Crystal, Symmetry, System, Method, Remark, ω_max(Γ) [cm⁻¹]
ZrAgAu4, "F-43m, No. 216", -, EAM (force field), without LO-TO splitting, 190
HfTiSe2Te2, "P3m1, No. 156", +2% equibiaxial strain in (0001), r2SCAN+rVV10, without LO-TO splitting, 270
lanthanum fluoride selenide, "R-3m, No. 166", -, SevenNet-0 (machine-learned potential), without LO-TO splitting, 326
Ba4Au, "Pm-3m, No. 221", -, PBEsol, without LO-TO splitting, 104
Sc2ZnAl3, R-3m, +0.75% biaxial strain in the (0001) plane, r2SCAN, without LO-TO splitting, 438
Cd3PCl3, Pm, -, PET-OMat-S (machine-learned potential), without LO-TO splitting, 336
In4AlP4Sb, Imm2, "+1.5% uniaxial strain along [010], other dimensions held", HSE06, without LO-TO splitting, 393
zinc pyroarsenate, "C2/m, No. 12", external pressure of 15 GPa, HSE06, without LO-TO splitting, 1092